First-principles data

DFT-PBEsol run on In2Al2N3P (Cm), (010) surface, 8.8 Å film finished: average nearest-neighbour interatomic distance = 1.979 Å, film thickness (nucleus to nucleus) = 8.082 Å, shortest interatomic distance = 1.791 Å
DFT-PBEsol run on monoclinic Zn₈S₆SeTe (Cm) finished: harmonic average of the effective mass of holes over crystal directions = 0.344 mₑ
DFT-PBE run on tetragonal Zr₂GeSiO₈ (I4̄), neutral Zr monovacancy (site 2 of 2), cell size N_atoms = 24 finished: average outward relaxation of the first-neighbor shell around the defect = 0.138 Å, maximum host-atom displacement Δr_max = 0.292 Å
DFT-PBE run on GeSi2N4 (Cc), In substituting for Ge, 1 in 4 (remark: doubtful) finished: net μ_spin per cell = 0.001 μ_B, maximum spin magnetic moment on a single atom = 0.000 μ_B